DFT results

compound; space group; case; functional; remark; result
Li2Na2P2S6; C2/m; -; HSE; -; computed energy band gap 3.68 eV
ZrRb2F6; P-3m1; -; r²SCAN0; -; computed energy band gap 10.54 eV
V2MgO3; P-3m1; -; r²SCAN+rVV10; -; total magnetic moment per atom 0.00 μB per atom
Ni4KTe4; I4/mmm; -; r²SCAN+rVV10; -; average volume per atom 22.3 Å³ per atom
AuLu2; P-62m; treated as non-magnetic; r²SCAN; -; "volumetric mass density 12.40 g/cm3; cohesive energy (E_coh) 4.67 eV/atom; DOS at E_F 0.55 per eV per atom"
PbCuF4; P21/c; -; the learned potential PET-MAD, at its own relaxed structure and not DFT's; -; "volume after relaxation with a machine-learning potential only 14.54 Å³ per atom; formation energy of the structure optimised solely with a machine-learnt potential -2.099 eV/atom; ML-predicted energy above hull at the ML-relaxed geometry 44 meV atom⁻¹"
Sc2Ti2O7; C2/m; -; HSE; -; average volume per atom 13.0 Å³ per atom
Fe2KSbO5; R3; -; r²SCAN+U; the magnetic order is undecided; "largest local moment 4.01 Bohr magnetons; magnetisation μ_0M 0.42 T"
RbInGa2; Imm2; -; HSE; -; computed E_g^dir 0.74 eV
Pt2GdSi; Pnma; -; GGA-PBE; -; average volume per atom 18.0 Å³ per atom
Eu3Pd4Si4; Immm; -; r²SCAN; -; "volumetric mass density 7.53 g/cm3; ΔE vs. competing phases 0 meV atom⁻¹; cohesive energy (E_coh) 4.63 eV/atom; DOS at E_F 0.73 per eV per atom"
RbLi3BeO3; Cmcm; -; the RPA on the volume (on PBEsol's orbitals); -; volume in the random-phase approximation 10.50 Å³ per atom
IrSc2C2; I4/mmm; -; r²SCAN; -; total magnetic moment per atom 0.00 μB per atom
CsZnSb; P-6m2; -; AFQMC on the volume (with the RPA's size correction and r²SCAN+rVV10's curve); -; AFQMC atomic volume 35.58 Å³ per atom
WCoCl5; Cmme; -; r²SCAN+U; -; average volume per atom 28.7 Å³ per atom
Be2BaAs2; I4/mmm; -; r²SCAN+rVV10; -; "volumetric mass density 5.18 g/cm3; cohesive energy (E_coh) 4.02 eV/atom"
AlCrS3; C2; -; GGA-PBE; -; average volume per atom 17.8 Å³ per atom
Th3InN; Pm-3m; -; r²SCAN; -; total magnetic moment per atom 0.00 μB per atom
NbVF6; P-1; -; r²SCAN+U; -; "transport spin polarization for the optimal current direction 0.0 %; maximum altermagnetic splitting ΔE_max 0.00 eV; mean altermagnetic band splitting 0.000 eV"
Cs2MgCrH6; P-3m1; -; r²SCAN; -; enthalpy of formation -0.27 eV/atom
KBaRuO4; P4/nmm; -; r²SCAN+rVV10; -; "volumetric mass density 5.52 g/cm3; ΔE vs. competing phases 10 meV atom⁻¹; cohesive energy (E_coh) 4.99 eV/atom"
BiCaK; P-62m; -; r²SCAN; -; total magnetic moment per atom 0.00 μB per atom
SrRhCu4; Cmmm; -; r²SCAN; -; "volumetric mass density 7.79 g/cm3; ΔE vs. competing phases -43 meV atom⁻¹; cohesive energy (E_coh) 3.95 eV/atom; DOS at E_F 0.30 per eV per atom"
WCrI2Cl4; P-1; -; r²SCAN; -; computed E_g^dir 0.75 eV